Relaxed structures from a DFT study of Zn on Ga's site at the Ga core of the 90° Shockley partial in GaSb (F-43m)

They can include metastable forms and reference structures, such as a clean host or a free molecule. Learned potentials proposed many of the starting structures, and made any amorphous part.

The defect in the dipole's cell (Ga287Sb288Zn), relaxed in r2SCAN:
576
Lattice="21.2393 -21.3152 0.0118 23.7565 21.3152 -0.032 0 0 17.3492" pbc="T T T"
Sb 22.12 -18.206 0.013
Ga 24.597 -17.309 0.012
Sb 24.487 -14.652 0.009
Sb 16.972 -14.633 0.011
Ga 19.482 -13.743 0.014
Ga 26.955 -13.721 0.003
Sb 11.883 -11.091 0.021
Sb 19.441 -11.081 0.011
Sb 26.918 -11.079 0
Ga 21.95 -10.2 0.006
Sb 29.425 -7.567 -0.005
Sb 21.978 -7.54 0.008
Ga 24.486 -6.655 0.002
Ga 31.915 -6.705 0.016
Ga 9.303 -6.621 0.017
Sb 31.964 -4.054 0.015
Sb 9.204 -3.956 0.01
Sb 17.081 -3.966 0.03
Sb 24.605 -3.993 0.004
Ga 4.147 -3.104 0.017
Ga 27.115 -3.099 -0.005
Sb 20 -0.465 0.013
Ga 1.23 0.45 0.033
Sb 22.854 3.101 -0.003
Sb 38.349 3.065 0.005
Sb 15.522 3.232 -0.003
Ga 25.376 4.009 -0.005
Ga 40.846 4.022 -0.01
Ga 17.998 4.055 0
Sb 33.098 6.606 0.023
Sb 18.07 6.688 0.004
Sb 25.5 6.667 -0.002
Ga 28.021 7.547 0.001
Ga 35.628 7.529 -0.006
Ga 20.553 7.565 -0.003
Sb 13.124 10.178 -0.016
Sb 20.576 10.212 0.001
Sb 28.062 10.211 -0.002
Ga 15.608 11.041 0.025
Ga 23.062 11.109 -0.008
Ga 30.579 11.097 0.012
Sb 23.023 13.765 -0.01
Sb 30.554 13.767 -0.006
Ga 18.053 14.571 -0.015
Ga 25.515 14.657 -0.012
Sb 25.407 17.315 -0.019
Ga 20.401 18.182 -0.017
Sb 3.772 -0.447 0.097
Ga 8.611 0.426 0.079
Ga 33.072 3.912 0.069
Sb 15.582 13.678 0.066
Ga 34.463 -3.262 0.188
Ga 14.986 0.67 0.363
Sb 34.983 -0.682 0.695
Ga 12.682 0.646 1.342
Sb 37.623 -0.657 1.919
Sb 13.239 -3.853 1.997
Sb 11.88 3.139 2.026
Sb 30.625 -11.104 2.145
Ga 13.153 -6.523 2.092
Zn 15.819 -3.057 2.137
Sb 31.101 -0.499 2.121
Sb 23.722 -0.446 2.15
Ga 26.271 0.458 2.092
Ga 42.512 0.474 2.139
Ga 7.035 4.05 2.122
Ga 14.292 4.136 2.134
Ga 9.418 7.583 2.1
Ga 24.12 18.194 2.147
Sb 18.387 -18.19 2.179
Ga 20.878 -17.291 2.182
Sb 20.75 -14.638 2.177
Sb 28.189 -14.626 2.153
Ga 15.656 -13.785 2.18
Ga 23.244 -13.753 2.174
Sb 15.65 -11.097 2.171
Sb 23.198 -11.098 2.17
Ga 33.125 -10.291 2.16
Ga 10.617 -10.163 2.193
Ga 18.173 -10.19 2.18
Ga 25.688 -10.203 2.172
Sb 33.112 -7.665 2.165
Sb 25.711 -7.551 2.169
Sb 10.629 -7.471 2.179
Sb 18.2 -7.518 2.185
Ga 28.205 -6.675 2.161
Ga 20.728 -6.648 2.177
Sb 5.453 -3.968 2.194
Sb 20.847 -3.984 2.183
Sb 28.3 -4.018 2.162
Ga 38.002 -3.273 2.168
Ga 30.794 -3.157 2.187
Ga 23.375 -3.097 2.167
Ga 7.964 -3.03 2.228
Sb 16.426 -0.472 2.243
Ga 5.086 0.455 2.248
Ga 18.869 0.463 2.202
Sb 4.596 3.099 2.17
Sb 19.157 3.111 2.172
Sb 26.634 3.104 2.151
Ga 36.933 3.865 2.167
Ga 21.648 4.005 2.168
Ga 29.203 3.966 2.16
Sb 29.294 6.641 2.162
Sb 36.884 6.574 2.156
Sb 14.352 6.75 2.17
Sb 21.767 6.66 2.167
Ga 31.837 7.504 2.205
Ga 16.847 7.554 2.174
Ga 24.263 7.564 2.166
Sb 16.854 10.188 2.189
Sb 24.305 10.223 2.165
Sb 31.865 10.198 2.178
Ga 19.33 11.083 2.17
Ga 26.81 11.116 2.164
Sb 19.289 13.731 2.169
Sb 26.787 13.78 2.16
Ga 21.764 14.635 2.16
Ga 29.296 14.681 2.167
Sb 21.65 17.289 2.15
Sb 23.774 20.853 2.158
Ga 35.586 -6.819 2.275
Sb 34.287 3.011 2.291
Sb 35.559 -4.187 2.375
Sb 7.674 -0.364 2.412
Ga 33.546 0.445 2.611
Sb 12.689 -0.393 3.875
Ga 12.074 -2.997 4.203
Sb 41.226 -0.463 4.245
Ga 29.868 0.447 4.241
Ga 38.652 0.454 4.2
Ga 10.678 4.097 4.221
Sb 22.127 -18.203 4.35
Sb 24.479 -14.655 4.343
Sb 16.969 -14.646 4.342
Ga 19.481 -13.755 4.343
Ga 26.959 -13.769 4.337
Sb 19.444 -11.094 4.34
Sb 26.905 -11.123 4.335
Ga 29.387 -10.256 4.32
Ga 21.952 -10.21 4.339
Ga 14.394 -10.141 4.327
Sb 21.983 -7.551 4.336
Sb 29.379 -7.623 4.329
Sb 14.414 -7.449 4.292
Ga 31.879 -6.853 4.333
Ga 24.485 -6.656 4.335
Sb 31.879 -4.235 4.33
Sb 24.604 -3.999 4.329
Sb 17.022 -3.911 4.325
Ga 27.108 -3.109 4.327
Sb 27.38 -0.454 4.301
Ga 1.25 0.459 4.328
Sb 15.442 3.102 4.282
Sb 22.868 3.102 4.332
Sb 38.318 3.098 4.319
Sb 8.208 3.219 4.323
Ga 17.926 3.983 4.333
Ga 25.392 4.005 4.323
Ga 40.842 4.009 4.307
Sb 18.039 6.639 4.343
Sb 10.655 6.728 4.255
Sb 25.515 6.67 4.327
Ga 20.527 7.531 4.334
Ga 35.629 7.514 4.335
Ga 13.129 7.593 4.336
Ga 28.037 7.561 4.326
Sb 13.117 10.218 4.341
Sb 20.561 10.184 4.334
Sb 28.087 10.235 4.327
Ga 23.047 11.092 4.334
Ga 30.61 11.144 4.337
Sb 23.011 13.75 4.33
Sb 30.618 13.832 4.329
Ga 18.053 14.594 4.347
Ga 25.502 14.641 4.326
Sb 25.384 17.298 4.318
Ga 20.408 18.2 4.314
Ga 24.605 -17.305 4.35
Sb 11.884 -11.102 4.353
Ga 16.962 -6.57 4.361
Ga 9.386 -6.501 4.355
Sb 39.216 -4.073 4.362
Sb 9.405 -3.791 4.362
Ga 4.115 -3.119 4.351
Ga 19.585 -3.096 4.356
Sb 3.758 -0.458 4.351
Sb 19.981 -0.443 4.41
Ga 15.183 0.425 4.369
Ga 22.526 0.449 4.357
Sb 30.433 3.063 4.356
Sb 33.092 6.595 4.405
Ga 15.619 11.027 4.366
Sb 15.602 13.656 4.406
Ga 34.288 -3.291 4.541
Ga 33.054 3.9 4.466
Ga 8.796 0.65 4.682
Sb 33.8 -0.696 5.065
Ga 11.085 0.637 5.686
Sb 31.148 -0.671 6.261
Sb 37.665 -0.504 6.433
Ga 42.492 0.458 6.419
Sb 11.825 3.131 6.371
Ga 9.428 7.569 6.443
Sb 18.359 -18.202 6.513
Ga 20.858 -17.306 6.516
Sb 20.738 -14.649 6.516
Sb 28.187 -14.617 6.521
Ga 23.235 -13.767 6.515
Ga 15.703 -13.736 6.51
Sb 15.673 -11.065 6.491
Sb 23.187 -11.11 6.511
Sb 30.63 -11.108 6.487
Ga 33.116 -10.257 6.521
Ga 10.624 -10.163 6.521
Ga 18.197 -10.193 6.51
Ga 25.677 -10.221 6.502
Sb 25.694 -7.571 6.504
Sb 33.108 -7.63 6.529
Sb 10.637 -7.468 6.52
Sb 18.229 -7.534 6.5
Ga 20.75 -6.653 6.505
Ga 28.187 -6.713 6.5
Ga 13.175 -6.546 6.483
Sb 28.251 -4.069 6.502
Sb 5.424 -4.003 6.511
Sb 20.879 -3.994 6.496
Sb 13.226 -3.855 6.47
Ga 30.74 -3.273 6.478
Ga 37.96 -3.17 6.509
Ga 7.921 -3.056 6.505
Ga 23.403 -3.102 6.504
Ga 15.839 -3.026 6.536
Sb 23.749 -0.452 6.512
Ga 26.255 0.477 6.492
Sb 4.596 3.114 6.509
Sb 19.127 3.087 6.506
Sb 26.617 3.12 6.503
Ga 14.308 4.003 6.463
Ga 21.635 3.984 6.496
Ga 29.166 4.006 6.495
Ga 37.039 3.992 6.526
Ga 7.046 4.063 6.518
Sb 21.758 6.647 6.502
Sb 14.331 6.653 6.486
Sb 29.281 6.67 6.505
Sb 36.95 6.66 6.502
Ga 16.818 7.522 6.511
Ga 24.26 7.545 6.496
Ga 31.817 7.547 6.541
Sb 16.843 10.164 6.533
Sb 24.301 10.206 6.499
Sb 31.861 10.227 6.515
Ga 19.326 11.056 6.503
Ga 26.806 11.096 6.497
Sb 19.298 13.703 6.5
Sb 26.774 13.758 6.493
Ga 21.762 14.642 6.496
Ga 29.281 14.652 6.491
Sb 21.654 17.302 6.488
Ga 24.127 18.206 6.487
Sb 23.799 20.869 6.463
Ga 35.594 -6.806 6.58
Sb 35.566 -4.175 6.648
Sb 7.339 -0.437 6.611
Ga 18.675 0.442 6.573
Ga 4.861 0.453 6.555
Sb 34.519 3.063 6.635
Sb 16.075 -0.357 6.729
Ga 35.237 0.49 6.944
Sb 11.07 -0.416 8.202
Ga 11.723 -3.012 8.542
Ga 30.134 0.45 8.543
Sb 14.446 -7.509 8.635
Sb 27.549 -0.457 8.594
Sb 41.385 -0.466 8.625
Ga 38.902 0.437 8.553
Sb 30.472 3.093 8.636
Ga 10.691 4.078 8.557
Sb 10.647 6.707 8.61
Sb 22.12 -18.207 8.687
Ga 24.597 -17.31 8.686
Sb 24.487 -14.653 8.683
Sb 16.972 -14.634 8.684
Ga 19.484 -13.749 8.688
Ga 26.955 -13.722 8.677
Sb 11.883 -11.092 8.694
Sb 19.444 -11.088 8.684
Sb 26.919 -11.079 8.674
Ga 14.407 -10.187 8.666
Ga 21.953 -10.204 8.681
Ga 29.411 -10.213 8.656
Sb 29.425 -7.567 8.669
Sb 21.983 -7.544 8.68
Ga 24.491 -6.656 8.677
Ga 31.916 -6.705 8.69
Ga 9.308 -6.62 8.689
Ga 16.987 -6.644 8.672
Sb 31.964 -4.054 8.689
Sb 39.205 -4.102 8.654
Sb 9.216 -3.954 8.69
Sb 17.105 -3.982 8.672
Sb 24.612 -3.995 8.676
Ga 4.146 -3.104 8.693
Ga 19.656 -3.112 8.673
Ga 27.121 -3.099 8.669
Sb 20.009 -0.461 8.673
Ga 1.23 0.45 8.707
Ga 22.521 0.454 8.657
Sb 8.269 3.105 8.659
Sb 22.855 3.102 8.671
Sb 38.349 3.064 8.68
Sb 15.52 3.228 8.674
Ga 33.072 3.913 8.744
Ga 25.377 4.01 8.67
Ga 40.846 4.021 8.664
Ga 17.997 4.05 8.673
Sb 33.098 6.606 8.697
Sb 18.068 6.685 8.68
Sb 25.5 6.668 8.672
Ga 28.022 7.548 8.676
Ga 35.628 7.528 8.668
Ga 13.132 7.551 8.65
Ga 20.551 7.562 8.672
Sb 13.123 10.179 8.659
Sb 20.575 10.21 8.677
Sb 28.064 10.213 8.673
Ga 15.608 11.042 8.7
Ga 23.061 11.108 8.667
Ga 30.582 11.099 8.686
Sb 15.582 13.679 8.741
Sb 23.022 13.764 8.665
Sb 30.557 13.77 8.67
Ga 18.053 14.572 8.659
Ga 25.515 14.656 8.663
Sb 25.406 17.315 8.657
Ga 20.401 18.183 8.658
Sb 3.772 -0.448 8.771
Ga 8.601 0.426 8.753
Ga 34.464 -3.262 8.862
Ga 14.957 0.664 9
Sb 34.984 -0.682 9.369
Ga 12.668 0.652 10.009
Sb 37.623 -0.657 10.593
Sb 13.231 -3.858 10.677
Sb 11.88 3.144 10.699
Sb 28.188 -14.626 10.828
Ga 23.245 -13.755 10.848
Sb 15.651 -11.102 10.845
Sb 23.2 -11.1 10.845
Sb 30.626 -11.104 10.82
Ga 33.124 -10.29 10.835
Ga 25.69 -10.205 10.846
Sb 33.111 -7.663 10.84
Sb 25.715 -7.553 10.844
Ga 28.208 -6.675 10.836
Ga 13.179 -6.548 10.769
Sb 28.304 -4.019 10.837
Ga 38.002 -3.272 10.842
Ga 15.863 -3.051 10.817
Ga 23.392 -3.096 10.842
Sb 31.102 -0.499 10.795
Sb 23.727 -0.445 10.825
Ga 26.277 0.459 10.767
Ga 42.512 0.474 10.814
Sb 4.595 3.099 10.844
Sb 19.149 3.1 10.846
Sb 26.636 3.106 10.826
Ga 36.934 3.864 10.842
Ga 21.645 3.998 10.843
Ga 29.206 3.968 10.834
Ga 7.033 4.051 10.796
Ga 14.291 4.138 10.808
Sb 29.296 6.643 10.836
Sb 36.885 6.572 10.83
Sb 21.764 6.655 10.841
Sb 14.352 6.75 10.844
Ga 9.418 7.582 10.775
Ga 16.847 7.554 10.849
Ga 24.261 7.561 10.841
Sb 24.304 10.221 10.84
Ga 19.33 11.084 10.845
Ga 26.809 11.116 10.839
Sb 19.289 13.732 10.844
Sb 26.787 13.779 10.835
Ga 21.763 14.635 10.835
Ga 29.297 14.682 10.841
Sb 21.649 17.289 10.825
Ga 24.118 18.194 10.822
Sb 23.774 20.854 10.833
Sb 18.387 -18.19 10.853
Ga 20.879 -17.294 10.857
Sb 20.752 -14.642 10.852
Ga 15.657 -13.79 10.854
Ga 10.625 -10.159 10.867
Ga 18.177 -10.206 10.854
Sb 10.637 -7.462 10.854
Sb 18.212 -7.534 10.86
Ga 35.586 -6.818 10.95
Ga 20.74 -6.657 10.851
Sb 5.456 -3.968 10.869
Sb 20.866 -3.993 10.858
Ga 30.797 -3.157 10.862
Ga 7.968 -3.027 10.903
Sb 16.41 -0.431 10.917
Ga 18.903 0.442 10.876
Ga 5.084 0.455 10.923
Ga 31.84 7.508 10.879
Sb 16.853 10.189 10.863
Sb 31.87 10.203 10.853
Sb 35.558 -4.186 11.05
Sb 34.288 3.01 10.966
Sb 7.673 -0.363 11.088
Ga 33.547 0.445 11.286
Sb 12.674 -0.383 12.545
Ga 12.086 -2.982 12.907
Sb 41.226 -0.464 12.919
Ga 29.87 0.447 12.916
Ga 38.652 0.454 12.875
Ga 10.677 4.095 12.898
Sb 10.656 6.727 12.93
Sb 22.127 -18.203 13.025
Ga 24.605 -17.305 13.025
Sb 24.48 -14.656 13.018
Sb 16.969 -14.648 13.018
Ga 19.483 -13.761 13.017
Ga 26.959 -13.77 13.012
Sb 11.883 -11.103 13.029
Sb 19.447 -11.101 13.015
Sb 26.905 -11.123 13.011
Ga 29.387 -10.257 12.995
Ga 14.396 -10.153 13.005
Ga 21.955 -10.214 13.014
Sb 21.988 -7.555 13.013
Sb 29.38 -7.624 13.004
Sb 14.412 -7.46 12.98
Ga 31.879 -6.852 13.009
Ga 24.49 -6.658 13.009
Ga 16.962 -6.606 13.027
Ga 9.391 -6.499 13.034
Sb 31.88 -4.235 13.006
Sb 39.215 -4.073 13.036
Sb 24.611 -4.001 13.005
Sb 17.047 -3.933 13.035
Sb 9.414 -3.789 13.034
Ga 4.113 -3.118 13.024
Ga 19.621 -3.089 13.024
Ga 27.113 -3.109 13.001
Sb 3.758 -0.458 13.027
Sb 27.382 -0.454 12.977
Ga 1.25 0.459 13.003
Ga 22.536 0.451 13.033
Sb 15.441 3.096 12.953
Sb 22.868 3.103 13.008
Sb 30.434 3.063 13.031
Sb 38.318 3.098 12.994
Sb 8.206 3.22 12.999
Ga 17.926 3.979 13.01
Ga 25.393 4.006 12.998
Ga 40.842 4.008 12.982
Sb 18.037 6.635 13.016
Sb 25.516 6.67 13.002
Ga 20.525 7.529 13.008
Ga 35.629 7.512 13.01
Ga 13.128 7.594 13.01
Ga 28.038 7.562 13
Sb 13.117 10.218 13.015
Sb 20.561 10.183 13.008
Sb 28.089 10.236 13.002
Ga 15.618 11.028 13.04
Ga 23.046 11.092 13.008
Ga 30.612 11.145 13.012
Sb 23.01 13.749 13.004
Sb 30.622 13.834 13.002
Ga 18.052 14.594 13.021
Ga 25.501 14.641 13
Sb 25.383 17.298 12.991
Ga 20.408 18.2 12.989
Sb 19.987 -0.44 13.098
Ga 15.16 0.421 13.073
Ga 33.055 3.9 13.14
Sb 33.092 6.596 13.08
Sb 15.601 13.656 13.081
Ga 34.289 -3.291 13.216
Ga 8.792 0.651 13.361
Sb 33.801 -0.696 13.74
Ga 11.075 0.635 14.373
Sb 31.149 -0.671 14.936
Sb 11.825 3.129 15.049
Sb 37.665 -0.504 15.108
Ga 42.491 0.458 15.094
Ga 14.308 3.999 15.137
Ga 9.429 7.568 15.118
Sb 23.799 20.869 15.138
Sb 18.359 -18.202 15.188
Ga 20.858 -17.306 15.192
Sb 20.738 -14.649 15.193
Sb 28.187 -14.617 15.196
Ga 23.235 -13.766 15.19
Ga 15.704 -13.736 15.185
Sb 15.674 -11.066 15.171
Sb 23.187 -11.11 15.188
Sb 30.63 -11.109 15.162
Ga 33.116 -10.257 15.196
Ga 10.624 -10.164 15.198
Ga 18.197 -10.194 15.179
Ga 25.677 -10.22 15.177
Sb 25.694 -7.571 15.181
Sb 33.108 -7.63 15.205
Sb 10.637 -7.469 15.198
Sb 18.23 -7.535 15.177
Ga 20.75 -6.653 15.178
Ga 28.187 -6.713 15.175
Ga 13.175 -6.546 15.173
Sb 28.251 -4.069 15.179
Sb 5.424 -4.003 15.181
Sb 20.88 -3.994 15.179
Sb 13.222 -3.855 15.165
Ga 30.74 -3.272 15.154
Ga 37.96 -3.17 15.184
Ga 7.92 -3.054 15.178
Ga 23.403 -3.102 15.175
Ga 15.834 -3.028 15.245
Sb 23.748 -0.452 15.191
Ga 4.861 0.453 15.231
Ga 26.254 0.477 15.168
Sb 4.596 3.114 15.184
Sb 19.126 3.086 15.183
Sb 26.617 3.12 15.177
Ga 21.634 3.984 15.173
Ga 29.166 4.006 15.17
Ga 37.039 3.992 15.201
Ga 7.046 4.063 15.195
Sb 21.758 6.646 15.176
Sb 14.331 6.651 15.158
Sb 29.281 6.67 15.179
Sb 36.95 6.66 15.177
Ga 16.817 7.521 15.184
Ga 24.26 7.545 15.171
Ga 31.817 7.547 15.216
Sb 16.842 10.164 15.206
Sb 24.301 10.206 15.173
Sb 31.861 10.227 15.189
Ga 19.325 11.055 15.177
Ga 26.806 11.096 15.171
Sb 19.298 13.702 15.174
Sb 26.774 13.759 15.166
Ga 21.762 14.642 15.17
Ga 29.28 14.652 15.165
Sb 21.654 17.301 15.162
Ga 24.127 18.206 15.161
Ga 35.594 -6.806 15.255
Sb 35.566 -4.175 15.323
Sb 7.339 -0.436 15.29
Ga 18.672 0.441 15.264
Sb 34.519 3.063 15.31
Sb 16.073 -0.357 15.418
Ga 35.237 0.49 15.619
Sb 11.079 -0.426 16.885
Ga 30.132 0.45 17.218
Ga 38.902 0.437 17.228
Ga 10.693 4.077 17.236
Ga 14.405 -10.177 17.343
Ga 29.41 -10.213 17.33
Sb 14.449 -7.501 17.322
Ga 16.989 -6.612 17.337
Sb 39.206 -4.102 17.329
Ga 19.62 -3.12 17.34
Ga 11.714 -3.032 17.256
Sb 27.547 -0.457 17.27
Sb 41.385 -0.466 17.3
Ga 22.509 0.452 17.333
Sb 8.271 3.104 17.334
Sb 30.471 3.092 17.31
Sb 10.648 6.706 17.285
Ga 13.133 7.548 17.324
